Simulation summary

Q: What does r²SCAN give for Sr2Zn5Sn3 [Ibam]?
A: The absorption of a small sphere in water (400 to 700 nm) is 12 μm²/μm³ and the absorption of a small sphere in water (700 to 1350 nm) is 5.6 μm²/μm³.